First-principles data

At the r2SCAN+rVV10 level, Zr4AsTe5 (P3m1) shows an ω$_p$ (E ∥ a) of 3.31 eV, a plasma frequency ω$_p$ along b of 3.31 eV, a ħω_p,c of 0.43 eV and a highest Drude plasma frequency along any direction of 3.31 eV.
According to r2SCAN+rVV10, Cs$_2$HgInBr$_6$ (Fm$\bar{3}$m, #225) has an ω$_p$ (E ∥ a) of 2.63 eV, a plasma frequency ω$_p$ along b of 2.63 eV, a ħω_p,c of 2.63 eV and a highest Drude plasma frequency along any direction of 2.63 eV.
At the r2SCAN+rVV10 level, CsPt$_2$Bi$_2$ (C2/m, #12) shows an ω$_p$ (E ∥ a) of 1.54 eV, a plasma frequency ω$_p$ along b of 4.50 eV, a ħω_p,c of 4.19 eV and a highest Drude plasma frequency along any direction of 4.50 eV.
According to r2SCAN+rVV10, BaScPd$_2$ (Pmmn, #59) has an ω$_p$ (E ∥ a) of 3.12 eV, a plasma frequency ω$_p$ along b of 3.62 eV, a ħω_p,c of 2.48 eV and a highest Drude plasma frequency along any direction of 3.62 eV.